Calculated properties

compound; case; theory; remark; (+/-) level's depth below the conduction band minimum [eV]
Cl occupying the oxygen site in a-InGaZnO4 cooled from the melt at 270 K/ps; O site, original bond lengths Ga–O 1.83 Å, Zn–O 2.02 Å, In–O 2.14 and 2.21 Å; DFT (r2SCAN); "a learned potential made the glass; not checked against measurements; one site in one model; in a larger cell the conduction band may take its electrons; includes a lasting rearrangement of the glass"; -0.58